DFT results

We ran DFT (r2SCAN) on Zr4Fe4AlGa (C2/m) and found that its average DOS within approximately ±0.4 eV of the Fermi level is 0.739 states/eV per atom, its highest zone-center phonon frequency of the computed cell is 339.7 cm⁻¹ and its mixing energy relative to Zr2Fe2Al and Zr2Fe2Ga in the Immm structure is -0.561 meV atom⁻¹.
When cubic Sr2AuP (Fm-3m) is calculated with DFT-PBEsol, the hole eff. mass (directional harmonic avg.) is 0.152 m_e, the modulus of rigidity (Hill average) is 30.49 GPa, the isotropic Young's modulus in the Voigt–Reuss–Hill (VRH) scheme is 76.26 GPa, the C11 is 108.6 GPa and the C12 is 22.16 GPa.
We ran DFT (r2SCAN) on rhombohedral YZnNS (R-3m) and found that its calculated minimum direct band gap is 1.278 eV.
When rhombohedral K5H4F (R-3m) is calculated with r2SCAN+D3(BJ), the volume per atom is 21.0 Å3/atom.